First-principles data

Compound	System	Functional	Remark	log10(equilibrium coverage) of the molecularly adsorbed species at 250 °C, as a fraction of sites and with reactions neglected
a-TiO2 slab with 4.1 surface OH per nm²	MoO2Br2 adsorbed, 1.46 nm² slab cell, gas phase at 10 Pa	transition-state theory on r2SCAN+rVV10	not checked against measurements; one patch of a glass that a learned potential made	-2.0